Computed values

Formula  Symmetry  Method  Result
Ag2PbInCl8  P2/m  r²SCAN+rVV10  ΔH_f -1.06 eV per atom
SrMg5Sb4  P-3m1  r²SCAN+rVV10 shifted to the HSE06 gap  theoretical absorption onset energy minus bandgap 1.13 eV; photon energy at which the direct absorption coefficient reaches 10 μm⁻¹ 2.45 eV; direct absorption coefficient at 589 nm 3.8 per μm; ideal PCE at 0.5 μm absorber thickness (direct transitions only) 7.7 %
C16H28N10O10Zn  P-1  r²SCAN+rVV10  effective mass of holes in the a direction 2.0 m₀
CaSn3O(PO4)3  P2_1/m  r2SCAN  DOS at the Fermi level (SOC included) 0.05 per eV per atom
NbFe5  F-43m  r2SCAN  interband contribution to ε_2 at 0.5 eV 36; interband contribution to ε_2 at 0.75 eV 48; interband contribution to ε_2 at 1 eV 49; interband contribution to ε_2 at 1.25 eV 35; interband contribution to ε_2 at 1.5 eV 37; interband contribution to ε_2 at 2 eV 32
Y3NiGa3Sn2  P-62m  r2SCAN  wavelength at the reflectance minimum 480 nm; minimum reflectance of the dip 49 %
RbKZn2Sb2  P-3m1  r²SCAN+rVV10  basal-plane hole effective mass 0.23 m₀; c-axis hole mass m_h,c 4.7 m₀
PdCuAu  I4mm  r2SCAN  Cu quadrupolar coupling magnitude 2.37 MHz; maximum copper nuclear quadrupole resonance (NQR) frequency 1.18 MHz
WFe2Ni2  C2/m  r2SCAN  real permittivity ε′ at 633 nm 2.2; imaginary relative permittivity (2nk) at 633 nm 30
CeS  Fm-3m  r2SCAN  5d orbital population per Ce atom (occupied states) 2.1; 4f orbital population per Ce atom (occupied states) 1.2; centre of gravity of the occupied Ce 4f states with respect to the Fermi energy -0.53 eV; 3p orbital population per S atom (occupied states) 4.5; centre of gravity of the occupied S 3p states with respect to the Fermi energy -4.73 eV
AgSn  P2_1/m  r2SCAN  4d orbital population per Ag atom (occupied states) 9.8; centre of gravity of the occupied Ag 4d states with respect to the Fermi energy -5.15 eV; 5s orbital population per Sn atom (occupied states) 1.7; centre of gravity of the occupied Sn 5s states with respect to the Fermi energy -6.95 eV; 5p orbital population per Sn atom (occupied states) 2.7; centre of gravity of the occupied Sn 5p states with respect to the Fermi energy -3.17 eV
C15H15AsMoO3Si  P-1  r²SCAN+rVV10  electron effective mass along [100] 4.2 m₀
Sc2Fe2In  C2/m  r2SCAN  5p orbital population per In atom (occupied states) 2.9; centre of gravity of the occupied In 5p states with respect to the Fermi energy -2.47 eV
TbRh4B4  P4_2/nmc  r2SCAN  Tb 5d contribution to N(E_F) in states per eV per Tb atom 0.58; Rh 4d contribution to N(E_F) in states per eV per Rh atom 0.56; B 2p contribution to N(E_F) in states per eV per B atom 0.27
FeRuIrGe  F-43m  r2SCAN  real permittivity ε′ at 633 nm 16; imaginary relative permittivity (2nk) at 633 nm 27
La2SnI8  C2/m  r²SCAN+rVV10  valence-band density-of-states effective mass 3.8 m₀; hole effective density of states (Nv) at 300 K 1.9e+20 per cm³; energy spacing of the two uppermost valence bands 0.54 eV
Cs2SrCu2Cl6  C2/m  r2SCAN  r²SCAN energy gap without spin-orbit interaction 2.88 eV
SrV4O10  P-1  r²SCAN+U  hole effective density of states (Nv) at 300 K 4.2e+20 per cm³; splitting between the top valence band and the next same-spin band 0.00 eV; splitting between the highest spin-up and highest spin-down valence states 1.89 eV
Co5Pt  Amm2  r2SCAN  Pt atomic magnetic moment μ(Pt) 0.40 μ_B
Ti6Ta2Mo  P-3  r2SCAN  V_zz(Ti) 2.44 ×10²¹ V/m²; electric field gradient asymmetry η at the titanium nucleus 0.76; Ti quadrupolar coupling magnitude 14.6 MHz; maximum titanium nuclear quadrupole resonance (NQR) frequency 2.93 MHz; V_zz(Ta) -12.0 ×10²¹ V/m²; electric field gradient asymmetry η at the tantalum nucleus 0.00
Ni5PdSe12  C2/m  r²SCAN+rVV10  ω_p 2.49 eV; rms electron group velocity at E_F 3.30 ×10⁵ m/s; ρλ 29.0 ×10⁻¹⁶ Ω m²; minimum unscreened plasma frequency 2.41 eV; max. plasma freq. 2.53 eV; ρλ product along the best axis 27.6 ×10⁻¹⁶ Ω m²
C16H8F8I4S2  P-1  r²SCAN+rVV10  ΔH_f -0.36 eV per atom
Ti4Mo3Pt  Pmmm  r2SCAN  shortest Ti–Mo distance 2.68 Å; shortest Ti–Pt distance 2.72 Å
LaIrSi  P4/nmm  r2SCAN  formation energy relative to the convex hull 81 meV per atom; energy of cohesion 6.26 eV per atom; crystallographic density D_x 9.00 g cm⁻³; formation energy E_f calculated with spin–orbit coupling (SOC) -1.007 eV per atom